Formula; Case; Functional; Remark; Result
Si28B24N54C8H10 model of amorphous SiBCN with 8 at.% hydrogen; one Kr atom; r2SCAN+rVV10; "not checked against measurements; the glass is a bond-switching model; in some cells counted from a lower form of the glass"; "solution energy at the lowest site (from the free gas, negative if bound, median over 5 cells) -0.32 eV; solution energy at the lowest site with zero-point energy (from the free gas, negative if bound, median over 5 cells) -0.31 eV"
a-SiN:H ([H] = 20 at.%, cell composition Si44N62H26); one NH3 molecule; r2SCAN on r2SCAN+rVV10 geometries; "not checked against measurements; the glass is a bond-switching model; for the intact gas, which may also react with the glass; in some cells counted from a lower form of the glass"; solution energy at the lowest site (from the free gas, negative if bound, median over 5 cells) -0.52 eV
SiO2 in the amorphous state; one NH3 molecule; PBE0-D3(BJ) on r2SCAN+rVV10 geometries; "not checked against measurements; a learned potential made the glass"; solution energy at the lowest site (from the free gas, negative if bound, median over 5 cells) -0.72 eV
SiO2 (amorphous, Si:OH = 6:1, model formula Si36O75H6); one N2 molecule; r2SCAN on r2SCAN+rVV10 geometries; "not checked against measurements; the glass is a bond-switching model"; solution energy at the lowest site (from the free gas, negative if bound, median over 5 cells) -0.08 eV
hydrogenated amorphous carbon (a-C:H) with 36% H (modelled as C96H54); one triplet O2 molecule; r2SCAN+rVV10; "not checked against measurements; the glass is a bond-switching model; the search can miss sites where the gas takes an electron or reacts; in some cells another electronic state may be lower"; "solution energy at the lowest site (from the free gas, negative if bound, median over 5 cells) -0.32 eV; solution energy at the lowest site with zero-point energy (from the free gas, negative if bound, median over 5 cells) -0.31 eV"
hydrogenated amorphous silicon, with 10% H (modelled as H12Si108); one Ar atom; rev-vdW-DF2 on r2SCAN+rVV10 geometries; "not checked against measurements; a learned potential made the glass"; solution energy at the lowest site (from the free gas, negative if bound, median over 5 cells) 0.11 eV
amorphous Si40O70 cell representing SiOₓ at x = 1.75; one H2 molecule; r2SCAN on r2SCAN+rVV10 geometries; "not checked against measurements; the glass is a bond-switching model"; solution energy at the lowest site (from the free gas, negative if bound, median over 5 cells) -0.05 eV
OSG (SiCOH) with a Si-CH2-Si to Si-O-Si ratio of 1:3 (Si32C16O48H32 cell); one CO2 molecule; rev-vdW-DF2 on r2SCAN+rVV10 geometries; "not checked against measurements; the glass is a bond-switching model"; solution energy at the lowest site (from the free gas, negative if bound, median over 5 cells) -0.38 eV
sp²-hybridized amorphous BN; one H2 molecule; rev-vdW-DF2 on r2SCAN+rVV10 geometries; "not checked against measurements; the glass is a bond-switching model; for the intact gas, which may also react with the glass"; solution energy at the lowest site (from the free gas, negative if bound, median over 5 cells) -0.18 eV
hydrogenated amorphous SiCN with 21 atomic percent hydrogen (simulated as Si46N32C26H28); one Ne atom; rev-vdW-DF2 on r2SCAN+rVV10 geometries; "not checked against measurements; the glass is a bond-switching model; in some cells counted from a lower form of the glass"; solution energy at the lowest site (from the free gas, negative if bound, median over 5 cells) -0.10 eV
ZrO2 in the amorphous state; one H2 molecule; r2SCAN+rVV10; "not checked against measurements; a learned potential made the glass; for the intact gas, which may also react with the glass"; "solution energy at the lowest site (from the free gas, negative if bound, median over 5 cells) 0.08 eV; solution energy at the lowest site with zero-point energy (from the free gas, negative if bound, median over 5 cells) 0.22 eV"
OSG (SiCOH) with one methyl group per three Si atoms (modeled as Si30C10O55H30); one CO molecule; PBE0-D3(BJ) on r2SCAN+rVV10 geometries; "not checked against measurements; the glass is a bond-switching model; in some cells a lower site may be missing"; solution energy at the lowest site (from the free gas, negative if bound, median over 5 cells) -0.27 eV
hydrogenated a-SiC containing 42 atom % H (Si40C44H60 supercell); one CO molecule; rev-vdW-DF2 on r2SCAN+rVV10 geometries; "not checked against measurements; the glass is a bond-switching model; for the intact gas, which may also react with the glass"; solution energy at the lowest site (from the free gas, negative if bound, median over 5 cells) -0.03 eV
porous organosilica glass (SiCOH) with Me/Si = 2/3 (simulation cell: Si27C18O45H54); one N2 molecule; r2SCAN on r2SCAN+rVV10 geometries; "not checked against measurements; the glass is a bond-switching model"; solution energy at the lowest site (from the free gas, negative if bound, median over 5 cells) -0.04 eV
amorphous silicon oxycarbide with 9% C and no H (modelled as Si42C10O64); one H2O molecule; PBE0-D3(BJ) on r2SCAN+rVV10 geometries; "not checked against measurements; the glass is a bond-switching model; for the intact gas, which may also react with the glass"; solution energy at the lowest site (from the free gas, negative if bound, median over 5 cells) -0.73 eV
amorphous MgSiO3; one H2 molecule; r2SCAN+rVV10; "not checked against measurements; a learned potential made the glass"; "solution energy at the lowest site (from the free gas, negative if bound, median over 5 cells) -0.14 eV; solution energy at the lowest site with zero-point energy (from the free gas, negative if bound, median over 5 cells) 0.00 eV"
amorphous AlN; one Kr atom; r2SCAN on r2SCAN+rVV10 geometries; "not checked against measurements; a learned potential made the glass"; solution energy at the lowest site (from the free gas, negative if bound, median over 5 cells) 3.95 eV
7 at.% F-doped silica glass (SiOF) modeled as Si36F8O68; one HF molecule; r2SCAN on r2SCAN+rVV10 geometries; "not checked against measurements; the glass is a bond-switching model"; solution energy at the lowest site (from the free gas, negative if bound, median over 5 cells) -0.34 eV
Si4O5N2 in the amorphous state; one N2 molecule; rev-vdW-DF2 on r2SCAN+rVV10 geometries; "not checked against measurements; a learned potential made the glass"; solution energy at the lowest site (from the free gas, negative if bound, median over 5 cells) -0.04 eV
amorphous Al2SiO5; one N2 molecule; r2SCAN+rVV10; "not checked against measurements; a learned potential made the glass; in some cells counted from a lower form of the glass"; "solution energy at the lowest site (from the free gas, negative if bound, median over 5 cells) 0.10 eV; solution energy at the lowest site with zero-point energy (from the free gas, negative if bound, median over 5 cells) 0.16 eV"
amorphous carbon-doped silicon oxide (SiCOH) with a methyl/Si molar ratio of unity (represented by Si22C22O33H66); one Ar atom; r2SCAN+rVV10; "not checked against measurements; the glass is a bond-switching model"; "solution energy at the lowest site (from the free gas, negative if bound, median over 5 cells) -0.18 eV; solution energy at the lowest site with zero-point energy (from the free gas, negative if bound, median over 5 cells) -0.17 eV"
Si2N2O in the amorphous state; one Ne atom; r2SCAN+rVV10; "not checked against measurements; a learned potential made the glass"; "solution energy at the lowest site (from the free gas, negative if bound, median over 5 cells) -0.09 eV; solution energy at the lowest site with zero-point energy (from the free gas, negative if bound, median over 5 cells) -0.07 eV"
borophosphosilicate glass with three B and two P to 14 Si (modelled as Si28B6P4O75); one NH3 molecule; r2SCAN on r2SCAN+rVV10 geometries; "not checked against measurements; the glass is a bond-switching model; in some cells a structure isn't fully relaxed"; solution energy at the lowest site (from the free gas, negative if bound, median over 5 cells) -0.75 eV
amorphous SiOCN with 11% H (modelled as Si40O40N18C10H14); one CO molecule; rev-vdW-DF2 on r2SCAN+rVV10 geometries; "not checked against measurements; the glass is a bond-switching model; for the intact gas, which may also react with the glass"; solution energy at the lowest site (from the free gas, negative if bound, median over 5 cells) -0.34 eV